| compound | case | method | remark | (0/-1) charge transition level above the VBM of amorphous La2O3 [eV] | (-1/-2) charge transition level above the VBM of amorphous La2O3 [eV] |
|---|---|---|---|---|---|
| missing O atom near the interface of amorphous La2O3 with amorphous HfO2 | interface 1, depth 0.5 Å into a-HfO2, CN(Hf) = 2, CN(La) = 2 | HISS | one site in one model; the glass itself may hold the carrier; the same calculation in HSE06 missed its lab check | 4.89 | 5.00 |